amorphous 5:1:6 indium-gallium-zinc oxide, O atom (neighbours Zn at 1.93 Å (which has 4 O), Zn at 1.95 Å (3 O), In at 2.06 Å (4 O); 3.0 Å from the defect) at an O vacancy holding one H (charge -1; as H on metal; the missing O was bonded to 1 In, 1 Ga and 1 Zn; nearest metals Ga at 1.8 Å, Zn at 2.1 Å, In at 2.7 Å, In at 3.0 Å and Zn at 3.0 Å) / HSE06 on r2SCAN geometries (remark: such values missed their lab check; a learned potential made the glass; it may ionize in a larger cell; metals trap two of the electrons, and in HSE06 such forms are almost never as stable as charge +1; includes a lasting rearrangement of the glass) / ¹⁷O C_Q: 3.07 MHz / electric field gradient asymmetry parameter: 0.86